Calculated properties

- ZrW2 intermetallic [Fd-3m, No. 227], r2SCAN lattice parameters and atomic positions: PBEsol + Boltzmann transport with a constant mean free path (remark: the same calculation in r2SCAN missed its lab check; the mean Hall coefficient's sign depends on the scattering that is assumed) ordinary weak-field Hall coefficient at 295 K (negative if electron-like) -0.838 ×10⁻¹⁰ m³/C
- MAX-phase Mo2GaC, r2SCAN lattice parameters and atomic positions: HSE06 + Boltzmann transport with a constant relaxation time (remark: the same calculation in r2SCAN missed its lab check on Hall coefficients for a constant mean free path; the mean Hall coefficient's sign depends on the scattering that is assumed; so anisotropic that a polycrystal's value can lie far from the mean) ordinary weak-field Hall coefficient at 295 K (negative if electron-like) (field along a) -0.442 ×10⁻¹⁰ m³/C, ordinary weak-field Hall coefficient at 295 K (negative if electron-like) (field along c) 0.345 ×10⁻¹⁰ m³/C, ordinary weak-field Hall coefficient at 295 K (negative if electron-like) (averaged over directions) -0.180 ×10⁻¹⁰ m³/C